Simulation summary

## YTaCo4B4 [P4/mmm], neutral vacancy on the Co sublattice (V_Co), supercell size: 40 atoms, reference: pure elements
PBEsol results
formation energy E_f: 3.08 eV